Computed values

With harmonic transition-state theory on RPBE//rev-vdW-DF2, we obtain for the reaction CH3C(CH)(CH3)NH2* → CH3C(C)(CH3)NH2* + H* on Co(0001) a log10 of the forward rate constant in s⁻¹ (200 °C) of 10.0, a log10 of the forward rate constant in s⁻¹ (300 °C) of 10.6, a log10 of the forward rate constant in s⁻¹ (400 °C) of 11.0 and a log10 of the backward rate constant in s⁻¹ (300 °C, per site at unit coverages) of 8.3.
Calculations on CCO* dissociation to C2* + O* at the (321) surface of molybdenum with harmonic transition-state theory on rev-vdW-DF2 (remark: this method missed its lab check on barriers) yield a log10 of the forward rate constant in s⁻¹ (200 °C) of 10.2, a log10 of the forward rate constant in s⁻¹ (300 °C) of 10.7, a log10 of the forward rate constant in s⁻¹ (400 °C) of 11.1 and a log10 of the backward rate constant in s⁻¹ (300 °C, per site at unit coverages) of -3.7.
Calculations on dissociation of adsorbed AlH₂(CH₃) into AlH(CH₃)* and H* on Al-terminated RuAl(100) with harmonic transition-state theory on rev-vdW-DF2 (remark: this method missed its lab check on barriers; the saddle has no imaginary mode on a rigid slab) yield a log10 of the forward rate constant in s⁻¹ (200 °C) of 1.4, a log10 of the forward rate constant in s⁻¹ (300 °C) of 3.4, a log10 of the forward rate constant in s⁻¹ (400 °C) of 4.9, a log10 of the backward rate constant in s⁻¹ (300 °C, per site at unit coverages) of 10.0 and a log10 of the reaction probability per collision from the gas (300 °C) of 0.0.
Calculations on CHOH* → CH* + OH* on Si-terminated NiSi₂(111) with harmonic transition-state theory on RPBE//rev-vdW-DF2 yield a log10 of the forward rate constant in s⁻¹ (200 °C) of 4.7, a log10 of the forward rate constant in s⁻¹ (300 °C) of 6.1, a log10 of the forward rate constant in s⁻¹ (400 °C) of 7.0 and a log10 of the backward rate constant in s⁻¹ (300 °C, per site at unit coverages) of -5.4.
With harmonic transition-state theory on optB88-vdW//rev-vdW-DF2, we obtain for the reaction Co(tmeda)Cl* → CoCl* + tmeda* on Co/Si-terminated CoSi(100) (tmeda: tetramethylethylenediamine) (remark: the same calculation in rev-vdW-DF2 missed its lab check on barriers; the barrier may be far too high, as the path may not begin at the reactant's lowest pose; DFT didn't follow the whole path) a log10 of the forward rate constant in s⁻¹ (200 °C) of 5.5, a log10 of the forward rate constant in s⁻¹ (300 °C) of 6.9, a log10 of the forward rate constant in s⁻¹ (400 °C) of 8.0 and a log10 of the backward rate constant in s⁻¹ (300 °C, per site at unit coverages) of 7.0.
With harmonic transition-state theory on r²SCAN+rVV10//rev-vdW-DF2, we obtain for BBB* dissociation to B2* + B* on the CoAl(110) surface exposing both Al and Co (remark: the same calculation in rev-vdW-DF2 missed its lab check on barriers; the saddle has no imaginary mode on a rigid slab; the slab's lower magnetic state isn't used) a log10 of the forward rate constant in s⁻¹ (200 °C) of 0.6, a log10 of the forward rate constant in s⁻¹ (300 °C) of 2.7 and a log10 of the forward rate constant in s⁻¹ (400 °C) of 4.1.
Calculations on dissociation of adsorbed SiBr₂Cl₂ into SiBrCl₂* and Br* on Si-terminated NbSi₂(101̄2) with harmonic transition-state theory on rev-vdW-DF2 (remark: this method missed its lab check on barriers) yield a log10 of the forward rate constant in s⁻¹ (200 °C) of 9.4, a log10 of the forward rate constant in s⁻¹ (300 °C) of 10.0, a log10 of the forward rate constant in s⁻¹ (400 °C) of 10.4, a log10 of the backward rate constant in s⁻¹ (300 °C, per site at unit coverages) of -3.1 and a log10 of the reaction probability per collision from the gas (300 °C) of -3.3.
With harmonic transition-state theory on RPBE//rev-vdW-DF2, we obtain for AlH₂(CH₂CHCH₂)* dissociation to AlH(CH₂CHCH₂)* + H* on the NiAl(110) surface exposing both Al and Ni a log10 of the forward rate constant in s⁻¹ (200 °C) of 13.0, a log10 of the forward rate constant in s⁻¹ (300 °C) of 13.1, a log10 of the forward rate constant in s⁻¹ (400 °C) of 13.1, a log10 of the backward rate constant in s⁻¹ (300 °C, per site at unit coverages) of 10.4 and a log10 of the reaction probability per collision from the gas (300 °C) of 0.0.